Computed values

formula & system & functional & remark & Ti impurity moment [Bohr magnetons] \\
\hline
Ti-on-Ni substitutional defect at a CsCl-type NiAl Σ5 (310)[001] symmetric tilt CSL boundary & 1.29 solute atoms per nm² & GGA-PBEsol & the functionals differ on the solute's moment & 0.00 \\
substitutional Ti on Al sites at the Σ5 (310)[001] STGB in L1₂ Al3Sc & 1.89 solute atoms per nm² & LDA & the functionals differ on the solute's moment & 0.00 \\